compound  space group  theory  a [Å]  lattice constant b [Å]  length of lattice vector c [Å]  mass density [g/cc]  mean nearest-neighbour distance [Å]  shortest interatomic distance [Å]
orthorhombic ZrTiGe2Si2  No. 22  PBE  5.081  8.679  8.918  5.751  2.655  2.642